First-principles data

According to r²SCAN+U, orthorhombic GaO6Ti3 [Pna2_1, orthorhombic] has a largest atomic magnetic moment of 0.69 μ_B, a μ0M of 0.00 T and an energy of the lowest non-ferromagnetic order relative to the ferromagnetic state of -11 meV per magnetic atom.